Task: estimate the transition-state theory on RPBE//r2SCAN+rVV10 result for the ligand transfer F* + GeCl4 → Cl* + GeFCl3, which hands Cl to a top Hf atom (originally bonded to 5 F and 3 O) on fluorinated monoclinic HfO2(-111), with 18.3 F per nm² (1.31 nm² cell) (remark: r2SCAN+rVV10 missed its lab check on barriers; the products lie above the transition state; the starting site has a lower form; the surface is metastable, as it has a lower form).
Answer: log10(rate/s⁻¹) per free site, from the gas at 1 Torr and 150 °C -23.6, log10(rate/s⁻¹) per free site, from the gas at 1 Torr and 250 °C -19.0 and log10(rate/s⁻¹) per free site, from the gas at 1 Torr and 350 °C -15.8

Q: What does transition-state theory on r2SCAN+rVV10 give for the reaction O-SiMe3* + ZrCl4 → O-ZrCl3* + SiMe3Cl (inhibitor's displacement; following O-H* + SiMe3(NMe2) → O-SiMe3* + HNMe2; the grafted Si is bonded to one O of the surface) on α-cristobalite SiO2(101) with 4.9 single Si-OH groups per nm² (1.63 nm² supercell) (remark: not checked against measurements; a higher saddle may lie on the way)?
A: The log10(rate/s⁻¹) per free site from the gas at 1 Torr, 200 °C is -9.2, the log10(rate/s⁻¹) per free site from the gas at 1 Torr, 300 °C is -7.7, the log10(rate/s⁻¹) per free site from the gas at 1 Torr, 400 °C is -6.6, the log10(k/s⁻¹) from the adsorbed state at 100 °C is -13.4, the log10(k/s⁻¹) from the adsorbed state at 200 °C is -8.2 and the log10(k/s⁻¹) from the adsorbed state at 300 °C is -4.9.

Q: What does transition-state theory on RPBE//r2SCAN+rVV10 give for the etch step Cl(g) → Cl (on the site's own Si), with the surface's Si-Si and Si-Si (the named bond) parted (the first reaction of Cl• near the Si-Si back bond of (*Si)2SiCl2; once the site has reacted with 1 Cl2) on Si(111) with a full layer of Cl, one on each top Si atom (1.15 nm² supercell) (remark: r2SCAN+rVV10 missed its lab check on barriers; an adsorbed atom starts beneath the surface; another bond may react more easily; includes the strain of a crowded layer; semilocal DFT tends to lower or remove radicals' barriers; without the halogen atom's spin-orbit coupling)?
A: The log10(rate/s⁻¹) per free site, from the gas at 1 Torr and 25 °C is -1.7, the log10(rate/s⁻¹) per free site, from the gas at 1 Torr and 250 °C is 0.8 and the log10(rate/s⁻¹) per free site, from the gas at 1 Torr and 600 °C is 2.2.

Task: estimate the transition-state theory on HSE06-D3(BJ)//r2SCAN+rVV10 result for the reaction N2(g) → N2* (addition to dangling bonds; one N atom bonds to each site) at an atom of a step's edge and a top atom bonded to it (bare Si and bare C) on bilayer-stepped 4H-SiC(000-1), otherwise H-saturated (2.62 nm² supercell) (remark: r2SCAN+rVV10 missed its lab check on barriers).
Answer: log10(rate/s⁻¹) per free site from the gas at 1 Torr, 1100 °C -2.2, log10(rate/s⁻¹) per free site from the gas at 1 Torr, 1350 °C -1.5 and log10(rate/s⁻¹) per free site from the gas at 1 Torr, 1600 °C -1.0

Q: What does transition-state theory on r2SCAN+rVV10 give for the reaction SiH4(g) → SiH3* + H* (dissociative adsorption) at the two atoms of one dimer (bare Si and bare Si) on adsorbate-free Si0.5Ge0.5(001)-(2×1) (2.46 nm² supercell) (remark: this method missed its lab check on barriers; one random arrangement of the alloy)?
A: The log10(rate/s⁻¹) per free site from the gas at 1 Torr, 400 °C is 3.3, the log10(rate/s⁻¹) per free site from the gas at 1 Torr, 600 °C is 3.2, the log10(rate/s⁻¹) per free site from the gas at 1 Torr, 800 °C is 3.2, the log10(rate/s⁻¹) per free site from the gas at 1 Torr, 1000 °C is 3.3, the log10(k/s⁻¹) from the adsorbed state at 400 °C is 9.4 and the log10(k/s⁻¹) from the adsorbed state at 600 °C is 10.0.

Q: What does transition-state theory on RPBE//r2SCAN+rVV10 give for the reaction O-Hf(NEtMe)3* + H2O → O-Hf(NEtMe)2(OH)* + HNEtMe (co-reactant's ligand exchange; following O-H* + Hf(NEtMe)4 → O-Hf(NEtMe)3* + HNEtMe; the grafted Hf is bonded to one O and one OH of the surface) on amorphous Ta2O5 with a surface OH concentration of 4.7 per nm² (1.27 nm² supercell) (remark: r2SCAN+rVV10 missed its lab check on barriers; a barrierless path may exist; a higher saddle may lie on the way; one patch of a glass that a learned potential made)?
A: The log10(rate/s⁻¹) per free site from the gas at 1 Torr, 100 °C is -0.2, the log10(rate/s⁻¹) per free site from the gas at 1 Torr, 200 °C is 0.1, the log10(rate/s⁻¹) per free site from the gas at 1 Torr, 300 °C is 0.4, the log10(rate/s⁻¹) per free site from the gas at 1 Torr, 400 °C is 0.6, the log10(k/s⁻¹) from the adsorbed state at 100 °C is 5.6 and the log10(k/s⁻¹) from the adsorbed state at 200 °C is 7.0.

Q: What does transition-state theory on RPBE//r2SCAN+rVV10 give for the etch step SF6(g) → F (on 3 Mo) + SF5 (near the surface, with no covalent bond to it), where the SF5 is held as an anion (SF6 breaking its S-F bond) on monolayer MoS2, with one top S in 16 missing (1.40 nm² cell) (remark: not checked against measurements)?
A: The log10(r/s⁻¹) for barrier crossing per vacant site from the gas at 1 Torr and 25 °C is -16.3, the log10(r/s⁻¹) for barrier crossing per vacant site from the gas at 1 Torr and 250 °C is -7.8 and the log10(r/s⁻¹) for barrier crossing per vacant site from the gas at 1 Torr and 600 °C is -3.1.

Q: What does transition-state theory on RPBE//r2SCAN+rVV10 give for the etch step CH2F2(g) → CH2F (on 1 O) + F (on 2 Zn) (CH2F2 breaking its C-F bond) on amorphous InGaZnO4 with no adsorbates or capping groups (cell area 1.16 nm²) (remark: not checked against measurements; one patch of a glass that a learned potential made)?
A: The log10(r/s⁻¹) for barrier crossing per vacant site from the gas at 1 Torr and 25 °C is -20.0, the log10(r/s⁻¹) for barrier crossing per vacant site from the gas at 1 Torr and 250 °C is -10.7 and the log10(r/s⁻¹) for barrier crossing per vacant site from the gas at 1 Torr and 600 °C is -5.5.

Q: What does transition-state theory on RPBE//r2SCAN+rVV10 give for the reaction CBr4(g) → CBr3* + Br* (dissociative adsorption; CBr3 goes to the In atom and Br to the P atom) at the two atoms of one dimer (bare In and bare P) on clean InP(001)-2×4 with mixed dimers (2.77 nm² cell) (remark: r2SCAN+rVV10 missed its lab check on barriers)?
A: The log10(rate/s⁻¹) per free site from the gas at 1 Torr, 400 °C is -2.5, the log10(rate/s⁻¹) per free site from the gas at 1 Torr, 550 °C is -1.8 and the log10(rate/s⁻¹) per free site from the gas at 1 Torr, 700 °C is -1.2.

Q: What does transition-state theory on rev-vdW-DF2//r2SCAN+rVV10 give for the reaction SiH4(g) + Cl* → H* + SiH3Cl(g) (exchange with a surface group; the two bonds swap partners) at a surface Ge atom on Cl-passivated Ge(001)-(2×1) (2.56 nm² supercell) (remark: not checked against measurements)?
A: The log10(rate/s⁻¹) per free site from the gas at 1 Torr, 300 °C is -6.6, the log10(rate/s⁻¹) per free site from the gas at 1 Torr, 400 °C is -5.1 and the log10(rate/s⁻¹) per free site from the gas at 1 Torr, 500 °C is -4.0.

Task: estimate the transition-state theory on RPBE//r2SCAN+rVV10 result for the ligand transfer Cl* + CF3COOH → CF3COO* + HCl, which hands CF3COO to a top Ni atom (originally bonded to 5 Cl) on NiCl2(10-14) (1.44 nm² cell) (remark: r2SCAN+rVV10 missed its lab check on barriers; a lower path may exist; the products lie above the transition state).
Answer: log10(rate/s⁻¹) per free site, from the gas at 1 Torr and 150 °C -11.3, log10(rate/s⁻¹) per free site, from the gas at 1 Torr and 250 °C -9.1, log10(rate/s⁻¹) per free site, from the gas at 1 Torr and 350 °C -7.6, log10(k/s⁻¹) from the adsorbed state at 150 °C -0.3, log10(k/s⁻¹) from the adsorbed state at 250 °C 2.2 and log10(k/s⁻¹) from the adsorbed state at 350 °C 3.9

Q: What does transition-state theory on RPBE//r2SCAN+rVV10 give for the reaction O-Zr(C5H5)(NMe2)2* + H2O → O-Zr(C5H5)(NMe2)(OH)* + HNMe2 (co-reactant's ligand exchange; following O-H* + ZrCp(NMe2)3 → O-Zr(C5H5)(NMe2)2* + HNMe2; the grafted Zr is bonded to two O of the surface) on hydroxylated m-ZrO2(-111) (4.5 bridging OH nm⁻²) (1.33 nm² supercell) (remark: r2SCAN+rVV10 missed its lab check on barriers; a higher saddle may lie on the way; the barrier may be largely the molecule's release from another site)?
A: The log10(rate/s⁻¹) per free site from the gas at 1 Torr, 200 °C is -10.7, the log10(rate/s⁻¹) per free site from the gas at 1 Torr, 300 °C is -8.6, the log10(rate/s⁻¹) per free site from the gas at 1 Torr, 400 °C is -7.1, the log10(k/s⁻¹) from the adsorbed state at 100 °C is -8.2, the log10(k/s⁻¹) from the adsorbed state at 200 °C is -3.8 and the log10(k/s⁻¹) from the adsorbed state at 300 °C is -0.9.